First-principles data

At the r2SCAN on HSE06 geometries level, the aluminum-gallium pair (AlZr–GaZr) in baddeleyite (zirconium(IV) oxide) (charge -1, spin 1/2, about C1 symmetry, nucleus: Zr with 7 O at 2.05 to 2.28 Å, 3.44 Å from the atom with the most spin) (remark: this charge is never the stable one; the isotropic part lacks core polarization; in a test radical the isotropic part was over 25% off the all-electron value) shows a ⁹¹Zr anisotropic hyperfine coupling constant b (A∥ = a + 2b) of -0.29 MHz.